At the DFT (PBEsol) level, HfNbC₂ (P-6m2) shows a density of states within about 0.4 eV of the Fermi level of 0.280 states/eV per atom.
At the optB88-vdW level, a nanosheet of ZrS₂ (two monolayers stacked with a 180° twist, sulfur above deeper-lying sulfur) shows an ionization energy of 6.81 eV.
According to DFT (PBEsol), Mn₂Cu₂Cd₂AlIn (P4mm) (1:1 superlattice) has a magnetic moment of 0.74 μB per atom.
At the MS2 level, a sheet of BiSbSe3 (remark: doubtful) shows an ionization energy of 5.72 eV.
At the DFT-LDA level, AlSb shows a bulk modulus of 57 GPa. Measurements on AlSb (F-43m) find a bulk modulus of 59.3 GPa (sphalerite, 300 K, from elastic constants, ultrasonic wave propagation).
According to rev-vdW-DF2, a sheet of Ga2TeSe has a formation energy of -0.37 eV per atom.
At the r2SCAN+D3(BJ) level, HfTiSe₂TeS (P3m1) (2:2 superlattice) shows a formation energy of -1.35 eV per atom.
At the r2SCAN meta-GGA level, InMnO₃ (P6₃/mmc) (remark: not the ground state) shows a magnetic moment of 0.80 μB per atom.
According to DFT (PBEsol), NbPbSi₂C₂Sn₂ (Pm) (2:2 superlattice) has a formation energy of 0.23 eV per atom.
According to DFT (PBE), CsNaTe (P4/nmm) has a lattice constant a of 5.352 Å, a lattice constant c of 8.679 Å, a density of 3.787 g/cm³, a mean distance to the nearest neighbour of 3.450 Å and a mean distance from Te to its 4 nearest neighbours of 3.196 Å.
According to r2SCAN meta-GGA, Ti₂AlC MAX phase has a density of states within about 0.4 eV of the Fermi level of 0.357 states/eV per atom.
According to DFT-LDA, InAlSbP (Pmm2) has a formation energy of -0.22 eV per atom.
According to r2SCAN meta-GGA, HfTiMo₂CN₃ (P3m1) (2:2 superlattice) (remark: doubtful) has a density of states within about 0.4 eV of the Fermi level of 0.620 states/eV per atom.
At the Stillinger-Weber (force field) level, Cd₃HgS₂Te₂ (P3m1) shows a shear modulus (Hill average) of 23.59 GPa, a Young's modulus (Hill average) of 60.88 GPa, an elastic constant C11 of 76.18 GPa, an elastic constant C12 of 31.46 GPa, an elastic constant C13 of 32.31 GPa and an elastic constant C33 of 92.91 GPa.
At the EAM (force field) level, NiCu (P-3m1) shows a volume of 11.5 Å³ per atom.
At the DFT-LDA level, a nanosheet of ZnIn₂S₄ (bilayer, 180° twist, S on top of Zn) (remark: doubtful) shows a work function of 7.12 eV.
At the PBE+D3(BJ) level, a nanosheet of MoS₂ (double layer, interlayer rotation 180°, S–S eclipsed across the interface) shows an ionization energy of 5.69 eV.
At the DFT-LDA level, a nanosheet of BiSbSe₂Te (double layer, interlayer rotation 180°, Se–Se eclipsed across the interface) (remark: doubtful) shows an ionization energy of 5.57 eV.
At the r2SCAN meta-GGA level, AgPtCuAl (P4/mmm) (1:1 superlattice) (remark: doubtful: it includes the strain energy of another functional's geometry) shows a formation energy of -0.38 eV per atom.
According to r2SCAN+rVV10, HfZrTi₂Nb₂N₆ (P3m1) (1:1 superlattice) has a formation energy of -1.73 eV per atom.
At the DFT (PBE) level, Ni₂GeSi (Pmc2₁) shows a formation energy of -0.38 eV per atom.
According to DFT (PBE), VCrS₄ (I-4) (1:1 superlattice) has a magnetic moment of 0.50 μB per atom.
According to r2SCAN meta-GGA, Nb₆InPt (P-4m2) (2:2 superlattice) has a density of states within about 0.4 eV of the Fermi level of 0.963 states/eV per atom.
According to r2SCAN+rVV10, a sheet of SnBiSbTe4 (two layers, turned 180°, Te over Te) (remark: doubtful) has an electron affinity of 4.45 eV.